MoCo (P4/mmm)
functional: AM05
DOS near EF (about ±0.4 eV): 0.809 states/eV per atom

Ti₆Ga₂BC (Fm-3m)
functional: HSE06
DOS near EF (about ±0.4 eV): 0.444 states/eV per atom
modulus of rigidity (Hill average): 114.7 GPa
Hill-averaged Young's modulus: 277.3 GPa
highest Γ-point phonon frequency of the simulation cell: 741.9 cm-1
alloy formation enthalpy from the Pm-3m parent compounds Ti₃GaC and Ti₃GaB: -5.300 meV/atom
Poisson's ratio (Voigt–Reuss–Hill average): 0.209

intermetallic TaAu₄ (C2/m)
functional: BEEF-vdW
DOS near EF (about ±0.4 eV): 0.706 states/eV per atom

CaMgGa2Al (F222)
functional: PBEsol
DOS near EF (about ±0.4 eV): 0.271 states/eV per atom